Simulation summary

ScGa2AlN4 (Pmm2) was studied in r²SCAN, where its calculated minimum direct energy gap equals 3.162 eV.
Within HSE06, Mg<sub>2</sub>SeTe (R-3m) (under uniaxial strain of +0.5% in the [1-100] direction) is found to have a calculated minimum direct energy gap of 2.067 eV, an elastic strain energy of 0.161 meV per atom and a uniaxial normal stress (compression negative) of 0.464 GPa.
Within HSE06, Ag<sub>2</sub>LiAsSe<sub>4</sub> (I-4) is found to have a calculated minimum direct energy gap of 1.433 eV and a hole effective mass (harmonic mean over directions) of 0.483 m_e.
Within LDA, NaLiTe (Pnma) is found to have a calculated minimum direct energy gap of 2.439 eV.